Crystal & System & Theory & Remark & Outward kinetic energy left to the Ru once it has escaped (estimated after a recoil of 17.2 eV) [eV] \\
\hline
bare Ru(10-10) & recoil ejection of Ru from the surface, kick 50° from the outward normal at a random open azimuth to the Ru atom, which has 8 Ru-Ru bonds to the surface and is outermost, 0.92 nm² cell at 0 K & r2SCAN molecular dynamics & not checked against measurements; r2SCAN probably overstates the slab's magnetism & 0.30 \\